Simulation summary

Compound  Space group  Case  Theory  Remark  Result
the reaction COH* → CO* + H* on Sc/Si-terminated ScSi(010) (axes c < a < b)  -  -  harmonic transition-state theory on optB88-vdW//rev-vdW-DF2  the same calculation in rev-vdW-DF2 missed its lab check on barriers; the program warned about an electronic state  log10 k_f(200 °C) in s⁻¹ 8.0; log10 k_f(300 °C) in s⁻¹ 8.8; log10 k_f(400 °C) in s⁻¹ 9.4; log10(k_rev/s⁻¹) at 300 °C, per site at unit coverages -4.8
gaseous RuO2Cl2  -  name: dichlorodioxoruthenium  ωB97X-D3(BJ)  -  Ru–O distance (center to ligand) 1.639 Å; Ru–Cl distance (center to ligand) 2.213 Å; bond angle ∠(Cl–Ru–Cl) 91 deg; Cl–Ru–O interatomic angle 108 deg; bond angle ∠(O–Ru–O) 128 deg
monoclinic HfO2  P21/c  Sn on Hf's site, charge -2, atom: O with 2 Hf at 1.98 to 2.07 Å and 1 Sn at 2.16 Å, 2.2 Å from the defect  r²SCAN  -  ground-state Bader charge of O -1.29 e; change in O Bader charge relative to the perfect crystal 0.00 e
a-InGaZnO (In:Ga:Zn = 4:2:3)  -  Zn atom (bonded to 5 O; 3.41 Å from the defect) at an O vacancy (charge +2; the missing O was bonded to 2 In and 2 Ga; nearest metals Ga at 2.3 Å, In at 2.3 Å, Ga at 2.6 Å, In at 2.6 Å and In at 3.4 Å)  r²SCAN  not checked against measurements; a learned potential made the glass; without the cell's charged background, about 0.2 eV higher per unit of positive charge; with the core hole its sign may differ  Zn 1s binding energy shift without final-state effects, relative to the Zn average in the defect-free film -0.52 eV; defect-induced initial-state shift in the Zn 1s binding energy of the same atom 0.01 eV
clean tungsten (110) surface  -  (cyclopentadienyl)tris(dimethylamido)hafnium adsorbed on a full inhibitor layer of iodoethane (bound by EtI → C2H4* + I* + ½ H2; 2.7 per nm²), 1.48 nm² periodic slab, gas held at 10 Pa  transition-state theory on r2SCAN+rVV10  not checked against measurements; with estimated vibrations  log10(θ) at adsorption-desorption equilibrium for the intact molecule, 250 °C, reactions ignored -8.7
the reaction AlFI2* → AlFI* + I* on Al-terminated γ-TiAl(110)  -  -  rev-vdW-DF2  this method puts whole depositions too far uphill  reaction energy with each species adsorbed separately 0.15 eV
the reaction cyclo[C(CHCH2)CHCHCHCHCH]* + O* → cyclo[C(CHCH)CHCHCHCHCH]* + OH* on Ru(10-11)  -  -  harmonic transition-state theory on r2SCAN+rVV10//rev-vdW-DF2  the same calculation in rev-vdW-DF2 missed its lab check on barriers  log10 k_fwd (s⁻¹ per site, unit coverages) at 200 °C -1.4; log10 k_fwd (s⁻¹ per site, unit coverages) at 300 °C 1.2; log10 k_fwd (s⁻¹ per site, unit coverages) at 400 °C 3.0; log10(k_rev/s⁻¹) at 300 °C, per site at unit coverages 3.7
titanium film strained to the in-plane lattice constant of monolayer WSe2  -  film thickness of 3 monolayers  r2SCAN+rVV10  -  WF 3.64 eV; shortest distance between the first layer and substrate Se atoms 2.54 Å; magnitude of the topmost atomic layer's Hirshfeld magnetic moment per atom (spin only) 2.06 μB; d-band center (ε_d) of the topmost layer relative to E_F 1.32 eV